Calculated properties

## In replacing Si near the amorphous SiO$_2$/amorphous InGaZnO$_4$ interface (structural model 2), 0.3 Å from interface 1 in a-SiO$_2$, coordinated by 4 O
HISS results
remark: one site in one model; includes a wider rearrangement of the stack; involves a charge at which the stack's own anions bond to each other; not converged with the cell's size; the same calculation in HSE06 missed its lab check
defect level (+1/0) above E$_V$ of a-InGaZnO$_4$: 0.96 eV

## Ti on Al's site near the interface of amorphous Al2O3 on amorphous InGaZnO4, 1.3 Å into the amorphous Al2O3 from interface 1
HISS results
remark: one site in one model; the same calculation in HSE06 missed its lab check
defect level (+1/0) above E$_V$ of a-InGaZnO$_4$: 3.12 eV